Computed values

* LaPdCd2 (space group Cmcm): DFT-r2SCAN V_zz at the La nucleus 5.55 ×10²¹ V/m², electric field gradient asymmetry η at the lanthanum nucleus 0.21, unsigned quadrupole coupling constant (QCC) of La 27.7 MHz, highest zero-field quadrupole resonance frequency of the La nuclei 5.90 MHz, V_zz at the Pd nucleus 15.9 ×10²¹ V/m², electric field gradient asymmetry η at the palladium nucleus 0.39
* Y6Mg5Bi (space group Immm, No. 71): DFT-r2SCAN V_zz at the Bi nucleus 4.31 ×10²¹ V/m², electric field gradient asymmetry η at the bismuth nucleus 0.68, unsigned quadrupole coupling constant (QCC) of Bi 44.0 MHz, highest zero-field quadrupole resonance frequency of the Bi nuclei 7.04 MHz
* Ba2ThMg2Bi4 (space group C2/m, No. 12): r²SCAN+rVV10 V_zz at the Ba nucleus 0.66 ×10²¹ V/m², electric field gradient asymmetry η at the barium nucleus 0.10, unsigned quadrupole coupling constant (QCC) of Ba 3.78 MHz, highest zero-field quadrupole resonance frequency of the Ba nuclei 1.89 MHz, V_zz at the Th nucleus 9.43 ×10²¹ V/m², electric field gradient asymmetry η at the thorium nucleus 0.73
* MnIrPtAl (space group I-4m2, No. 119): DFT-r2SCAN V_zz at the Mn nucleus -1.38 ×10²¹ V/m², electric field gradient asymmetry η at the manganese nucleus 0.00, unsigned quadrupole coupling constant (QCC) of Mn 11.0 MHz, highest zero-field quadrupole resonance frequency of the Mn nuclei 3.31 MHz, V_zz at the Al nucleus -0.17 ×10²¹ V/m², electric field gradient asymmetry η at the aluminum nucleus 0.00
* YAgSi (space group Pnma): DFT-r2SCAN V_zz at the Y nucleus 2.71 ×10²¹ V/m², electric field gradient asymmetry η at the yttrium nucleus 0.61, V_zz at the Ag nucleus -3.52 ×10²¹ V/m², electric field gradient asymmetry η at the silver nucleus 0.65, V_zz at the Si nucleus 3.60 ×10²¹ V/m², electric field gradient asymmetry η at the silicon nucleus 0.44
* MnCo2InC (space group P4/mmm, No. 123): DFT-r2SCAN V_zz at the Mn nucleus -10.8 ×10²¹ V/m², electric field gradient asymmetry η at the manganese nucleus 0.02, unsigned quadrupole coupling constant (QCC) of Mn 86.5 MHz, highest zero-field quadrupole resonance frequency of the Mn nuclei 25.9 MHz, V_zz at the Co nucleus -1.60 ×10²¹ V/m², electric field gradient asymmetry η at the cobalt nucleus 0.89
* gamma-lithium iron(III) oxide: r²SCAN+U V_zz at the Li nucleus 0.20 ×10²¹ V/m², electric field gradient asymmetry η at the lithium nucleus 0.00, unsigned quadrupole coupling constant (QCC) of Li 0.193 MHz, highest zero-field quadrupole resonance frequency of the Li nuclei 0.097 MHz, V_zz at the Fe nucleus -1.20 ×10²¹ V/m², electric field gradient asymmetry η at the iron nucleus 0.02
* RaGaAtO6 (space group P312, No. 149): DFT-r2SCAN V_zz at the Ra nucleus -29.6 ×10²¹ V/m², electric field gradient asymmetry η at the radium nucleus 0.00, V_zz at the Ga nucleus 0.79 ×10²¹ V/m², electric field gradient asymmetry η at the gallium nucleus 0.00, unsigned quadrupole coupling constant (QCC) of Ga 3.25 MHz, highest zero-field quadrupole resonance frequency of the Ga nuclei 1.63 MHz
* ZrTiAu2Ge4 (space group P4mm, No. 99): DFT-r2SCAN V_zz at the Zr nucleus 1.56 ×10²¹ V/m², electric field gradient asymmetry η at the zirconium nucleus 0.00, unsigned quadrupole coupling constant (QCC) of Zr 6.66 MHz, highest zero-field quadrupole resonance frequency of the Zr nuclei 2.00 MHz, V_zz at the Ti nucleus -1.18 ×10²¹ V/m², electric field gradient asymmetry η at the titanium nucleus 0.00
* Sc3Mg2Zr2 (space group Cmmm): DFT-r2SCAN V_zz at the Mg nucleus -1.12 ×10²¹ V/m², electric field gradient asymmetry η at the magnesium nucleus 0.56, unsigned quadrupole coupling constant (QCC) of Mg 5.37 MHz, highest zero-field quadrupole resonance frequency of the Mg nuclei 1.53 MHz, V_zz at the Zr nucleus 6.07 ×10²¹ V/m², electric field gradient asymmetry η at the zirconium nucleus 0.36
* Na2CdGe2Se6 (space group Cc): r²SCAN+rVV10 V_zz at the Cd nucleus -2.52 ×10²¹ V/m², electric field gradient asymmetry η at the cadmium nucleus 0.18
* AgCrSe2 (space group R3m): DFT-r2SCAN V_zz at the Ag nucleus -9.87 ×10²¹ V/m², electric field gradient asymmetry η at the silver nucleus 0.00, V_zz at the Cr nucleus 1.00 ×10²¹ V/m², electric field gradient asymmetry η at the chromium nucleus 0.00, unsigned quadrupole coupling constant (QCC) of Cr 3.64 MHz, highest zero-field quadrupole resonance frequency of the Cr nuclei 1.82 MHz
* MgInIO6 (space group P-31c): DFT-r2SCAN V_zz at the Mg nucleus 0.29 ×10²¹ V/m², electric field gradient asymmetry η at the magnesium nucleus 0.00, unsigned quadrupole coupling constant (QCC) of Mg 1.40 MHz, highest zero-field quadrupole resonance frequency of the Mg nuclei 0.420 MHz, V_zz at the In nucleus 8.70 ×10²¹ V/m², electric field gradient asymmetry η at the indium nucleus 0.00
* K2PbSnS4 (space group Pmn2_1, No. 31): r²SCAN+rVV10 V_zz at the Sn nucleus 6.18 ×10²¹ V/m², electric field gradient asymmetry η at the tin nucleus 0.55
* ScMgHf2N (space group P4/mmm, No. 123): DFT-r2SCAN V_zz at the Sc nucleus -5.10 ×10²¹ V/m², electric field gradient asymmetry η at the scandium nucleus 0.00, unsigned quadrupole coupling constant (QCC) of Sc 27.1 MHz, highest zero-field quadrupole resonance frequency of the Sc nuclei 5.81 MHz, V_zz at the Mg nucleus -0.09 ×10²¹ V/m², electric field gradient asymmetry η at the magnesium nucleus 0.00
* Ca3Cu2Ga4 (space group C2/m, No. 12): DFT-r2SCAN V_zz at the Cu nucleus 6.88 ×10²¹ V/m², electric field gradient asymmetry η at the copper nucleus 0.07, unsigned quadrupole coupling constant (QCC) of Cu 36.6 MHz, highest zero-field quadrupole resonance frequency of the Cu nuclei 18.3 MHz
* Y3IrPt2In3 (space group P-62m): DFT-r2SCAN V_zz at the Y nucleus 0.72 ×10²¹ V/m², electric field gradient asymmetry η at the yttrium nucleus 0.41, V_zz at the In nucleus 2.74 ×10²¹ V/m², electric field gradient asymmetry η at the indium nucleus 0.35, unsigned quadrupole coupling constant (QCC) of In 51.2 MHz, highest zero-field quadrupole resonance frequency of the In nuclei 8.44 MHz
* beta-GaS (space group P63/mmc): r²SCAN+rVV10 V_zz at the Ga nucleus -8.47 ×10²¹ V/m², electric field gradient asymmetry η at the gallium nucleus 0.00, unsigned quadrupole coupling constant (QCC) of Ga 35.0 MHz, highest zero-field quadrupole resonance frequency of the Ga nuclei 17.5 MHz, V_zz at the S nucleus -5.67 ×10²¹ V/m², electric field gradient asymmetry η at the sulfur nucleus 0.00
* BiCm3Ru4O14 (space group C2, No. 5): DFT-r2SCAN V_zz at the Bi nucleus 12.0 ×10²¹ V/m², electric field gradient asymmetry η at the bismuth nucleus 0.83, unsigned quadrupole coupling constant (QCC) of Bi 123 MHz, highest zero-field quadrupole resonance frequency of the Bi nuclei 19.3 MHz
* Sc3Ag2Al7 (space group R-3m, No. 166): DFT-r2SCAN V_zz at the Ag nucleus -1.96 ×10²¹ V/m², electric field gradient asymmetry η at the silver nucleus 0.00
* Rb2Li2ThO4 (space group C2/m, No. 12): DFT-r2SCAN V_zz at the Rb nucleus 3.44 ×10²¹ V/m², electric field gradient asymmetry η at the rubidium nucleus 0.90, unsigned quadrupole coupling constant (QCC) of Rb 11.1 MHz, highest zero-field quadrupole resonance frequency of the Rb nuclei 6.25 MHz, V_zz at the Li nucleus 0.146 ×10²¹ V/m², electric field gradient asymmetry η at the lithium nucleus 0.27
* Ba4AuZn2 (space group Cmcm): DFT-r2SCAN V_zz at the Zn nucleus -4.48 ×10²¹ V/m², electric field gradient asymmetry η at the zinc nucleus 0.97, unsigned quadrupole coupling constant (QCC) of Zn 13.2 MHz, highest zero-field quadrupole resonance frequency of the Zn nuclei 3.51 MHz
* YPd4Au3O12 (space group Im-3): DFT-r2SCAN V_zz at the Y nucleus 0.00 ×10²¹ V/m², V_zz at the O nucleus -14.9 ×10²¹ V/m², electric field gradient asymmetry η at the oxygen nucleus 0.11, unsigned quadrupole coupling constant (QCC) of O 9.20 MHz, highest zero-field quadrupole resonance frequency of the O nuclei 2.75 MHz
* Mg8AuZn2 (space group C2/m): DFT-r2SCAN V_zz at the Zn nucleus 1.73 ×10²¹ V/m², electric field gradient asymmetry η at the zinc nucleus 0.79, unsigned quadrupole coupling constant (QCC) of Zn 5.11 MHz, highest zero-field quadrupole resonance frequency of the Zn nuclei 1.40 MHz